DFT results

At the TASK level, Sn on Ga's site with added H near the interface of amorphous HfO2 on amorphous InGa3Zn2O8 (1.2 Å into the amorphous InGa3Zn2O8 from interface 1) (remark: one site in one model; a metastable level in HSE06; the glass itself may hold the carrier; includes a wider rearrangement of the stack; its depth differs with its charge; the same calculation in HSE06 missed its lab check) shows a transition level above valence band of amorphous InGa3Zn2O8 (+1/0) of 1.96 eV.